rhombohedral TlPrS2 [R-3m] by r2SCAN meta-GGA -> energy of the cheapest swap of two unlike atoms 1.78 eV
Zr2Zn [I4/mmm], (101) surface by r2SCAN meta-GGA -> surface energy 1.8 J/m²
monoclinic ZrTa2Se6 [C2/m] by r2SCAN+D4 -> barrier to sliding 2.12 meV/Å², barrier to sliding, at the harder gap if there are two 2.12 meV/Å²
PbFCl-type BaClF by r2SCAN meta-GGA -> shear modulus 21 GPa, Young's modulus 54 GPa